At the r²SCAN level, monoclinic Ag2Se6TiV2 (C2/m) shows an average volume of silver atoms by Bader partitioning of 19.0 Å3, an average volume of titanium atoms by Bader partitioning of 9.8 Å3, an average volume of vanadium atoms by Bader partitioning of 10.6 Å3 and an average volume of selenium atoms by Bader partitioning of 27.0 Å3.